Calculated properties

MACE-MPA-0 (machine-learned potential) gives a neutral aluminum vacancy defect (site 1 of 4) in Mo3Al8 (space group C2/m) (33-atom cell, Al-rich growth conditions) a formation energy of 1.88 eV.

WC predicts that pseudobrookite MgTi2O5 has a calculated band gap of 2.80 eV. In experiments on it, the band gap is 3.4 eV (pseudobrookite).

r²SCAN gives a neutral aluminum vacancy defect in Al2Cu (space group P-3m1) (periodic cell with 27 atoms) a density of states within about 0.4 eV of the Fermi level of 0.295 states/eV per atom.

r2SCAN+D3(BJ) predicts that neutral silicon on the carbon site in ordered Sn0.25Si0.75C (space group P-43m) (64-atom cell, μi = μi(pure element)) has a formation energy of 3.34 eV.